Computed values

AgNiF3 (Pmn21) by r2SCAN+U → density 5.87 g cm⁻³, energy relative to competing phases 54 meV/atom